DFT results

Within r2SCAN meta-GGA, NbO6PaSr in P-31c is found to have a Pa 6d electron count per atom (filled states) of 1.6, an occupied Pa 6d band centre relative to the VBM of -2.95 eV, a Pa 5f electron count per atom (filled states) of 1.5, an occupied Pa 5f band centre relative to the VBM of -1.44 eV, a Nb 4d electron count per atom (filled states) of 2.5 and an occupied Nb 4d band centre relative to the VBM of -3.27 eV.
Within r2SCAN meta-GGA, OSeTh in P4/nmm is found to have a band gap pressure coefficient of -28.1 meV/GPa, a calculated bandgap volume deformation potential αV of 3.44 eV, a calculated V(∂Eg^dir/∂V) of 3.44 eV and a bulk modulus of 122 GPa.
Ag3Zn2Ga in Cmcm was studied in r2SCAN meta-GGA, where its Ga 4p electron count per atom (filled states) equals 3.1 and its mean energy of the filled gallium 4p states measured from the Fermi level equals -3.65 eV.
Within r2SCAN meta-GGA, MoIrZn2 in P4mm is found to have an unscreened Drude plasma energy of 4.74 eV, a minimum principal-axis bare plasma energy ħω_p,min of 4.27 eV, a lowest volume plasmon energy Ep of 14.91 eV, a solar absorptance of an opaque sample of 46 %, a VLT (10 nm film) of 14 % and a width of the photon-energy range with hyperbolic dispersion of 0.00 eV.